Computed values

Rh replacing Ta at a ⟨100⟩ dislocation of edge character in tantalum (Im-3m) (⟨100⟩(011) slip system, dislocation line along ⟨011⟩, one defect every 9.3 Å along the dislocation) was studied in DFT (PBEsol), where its dNN(Rh) at the dislocation core equals 2.59 Å, its Löwdin Q(Rh), core site equals 0.24 e, its distance from the dislocation core center to the most stable site equals 1.3 Å and its Voronoi excess volume of its most favourable core site before segregation equals -9.6 %.